First-principles data

According to r2SCAN on HSE06 geometries, S on C's site next to S on C's site in 4H-SiC (space group P63mc) (4H polytype, charge +1, spin 1/2, on the hexagonal site of C and the quasi-cubic site of C, about Cs symmetry, nucleus: Si with 4 C at 1.88 to 1.89 Å, 2.73 Å from the atom with the most spin, mean of 2 alike) (remark: the isotropic part lacks core polarization) has an isotropic ²⁹Si hyperfine coupling a of -20.6 MHz and an axial ²⁹Si hyperfine coupling b (A∥ = a + 2b) of -1.20 MHz.

According to PBEsol on HSE06 geometries, a nearest-neighbor Al_{Si}–Te_{Si} pair in Si-I (charge 0, spin 1/2, about C3v symmetry, nucleus: Si with 4 Si at 2.35 to 2.36 Å, 5.76 Å from the atom with the most spin, mean of 6 alike) (remark: the cell is far too small for this state; the isotropic part lacks core polarization) has an isotropic ²⁹Si hyperfine coupling a of -21.8 MHz and an axial ²⁹Si hyperfine coupling b (A∥ = a + 2b) of -0.28 MHz.